With HISS, we obtain for V_Ga near the interface of Al2O3 with the As-terminated (001) face of In0.5Ga0.5As (5.4 Å into the In0.5Ga0.5As from interface 2, the lower As-terminated (001) face of In0.5Ga0.5As against Al2O3, at a site bonded to 4 As) (remark: one site in one model; one charge is only metastable; the defect moves or rebonds away from this site; includes a wider rearrangement of the stack; the same calculation in HSE06 missed its lab check) a transition level above valence band of In0.5Ga0.5As (-1/-2) of 1.08 eV and a transition level above valence band of In0.5Ga0.5As (-1/-3) of 0.96 eV.